With DFT (PBEsol), we obtain for Ir3CuAl6 (P3m1, No. 156) a near-Fermi-level density of states (DOS, window half-width ≈ 0.2 eV) of 0.400 states/eV per atom.
Calculations on CH3N3O2S (P-1, No. 2) with DSH yield a theoretical energy gap of 8.12 eV.
Calculations on Fe2Pt2PdMn2Ni (C2/m, No. 12) with hybrid DFT (HSE06) (remark: doubtful: it relaxed to a cell whose proportions differ from the given one's by over 8%) yield a theoretical energy gap of 0.00 eV.
Calculations on CsCl-type cobalt monosilicide (-3% biaxial strain parallel to (001)) with DFT (PBEsol) (remark: doubtful) yield an elastic strain energy of -4.644 meV atom⁻¹.
Calculations on β-aluminum titanate (Cmcm, No. 63) (-2.4% biaxial strain parallel to (001)) with rigid-ion Morse (force field) (remark: doubtful: it relaxed to a cell whose proportions differ from the given one's by over 8%) yield a mean atomic volume of 10.0 A^3/atom.
Calculations on MgCd5S6 (C222) with DFT (PBEsol) yield a mean atomic volume of 24.4 A^3/atom.
With PET-OMat-S (machine-learned potential), we obtain for BeCP2 (I-42d, No. 122) a G_VRH of 16.58 GPa, a Hill Young's modulus E_H of 43.26 GPa, a C11 of 37.20 GPa, a C12 of 19.89 GPa, a C13 of 40.13 GPa and a C33 of 144.8 GPa.
Calculations on MoCo7 (P-6m2) with DFT (PBEsol) yield an a-axis length of 4.995 Å, a c lattice constant of 3.979 Å, a density ρ of 9.823 g cm⁻³ and an average nearest-neighbour interatomic distance of 2.441 Å.
With RPA@r2SCAN, we obtain for CaNiO3 (P6_3mc, No. 186) an E_form of -1.77 eV per atom.
Calculations on MnPt7 (Cmmm, No. 65) with DFT (PBEsol) yield a mean atomic volume of 14.8 A^3/atom.
Calculations on CaIrO3-type Al2O3 (Cmcm) (at 6 GPa) with DFT (PBEsol) yield a conduction-band effective mass of 0.37 m_0.
With DFT (r2SCAN), we obtain for cadmium aluminate (CdAl2O4) (P2_1/m, No. 11) (+2% biaxial strain parallel to (001)) an average in-plane stress (σ_xx + σ_yy)/2 (tensile > 0) of 5.908 GPa.